| formula | case | functional | remark | Ga 1s binding energy shift in the initial-state approximation, relative to the Ga mean in the pristine film [eV] | change in the atom's initial-state Ga 1s binding energy on introducing the defect [eV] |
|---|---|---|---|---|---|
| amorphous InGaZnO4 | Ga atom (bonded to 5 O; 2.71 Å from the defect) at an O vacancy (charge +2; the missing O was bonded to 1 In, 1 Ga and 1 Zn; nearest metals Ga at 2.3 Å, In at 2.5 Å, Zn at 2.7 Å, Ga at 2.7 Å and Ga at 3.2 Å) | r²SCAN | not checked against measurements; a learned potential made the glass; without the cell's charged background, about 0.2 eV higher per unit of positive charge; with the core hole its sign may differ | 0.27 | 0.16 |